[r²SCAN+rVV10] short-circuited TiN(111)/Hf0.5Zr0.5O2(001)/TiN(111) capacitor with a polar Pca2_1 film and Ti-terminated electrodes, 4 cation planes thick, ordered alloy, rock-salt TiN strained to fit the film, abrupt single-domain model, polarization counted from cubic fluorite, polarity named as it started, at the interface that the polarization points toward (remark: not checked against measurements; the film didn't stay uniform, so its phase and any polarization are only the starting ones; the film reconstructed here): areal density of Zr(film)–Ti(electrode) contacts = 12.6 per nm², shortest Zr(film)–Ti(electrode) distance = 2.87 Å, mean interfacial bond length between film Zr and electrode Ti = 3.31 Å
[r²SCAN+rVV10] short-circuited TiC(111)/Hf0.5Zr0.5O2(001)/TiC(111) capacitor with a polar Pca2_1 film and Ti-terminated electrodes, 8 cation planes thick, ordered alloy, rock-salt TiC strained to fit the film, abrupt single-domain model, polarization counted from cubic fluorite, at the interface that the polarization points toward (remark: not checked against measurements; the film became distorted at an interface; the film reconstructed here): areal density of Zr(film)–Ti(electrode) contacts = 13.9 per nm², shortest Zr(film)–Ti(electrode) distance = 2.99 Å, mean interfacial bond length between film Zr and electrode Ti = 3.42 Å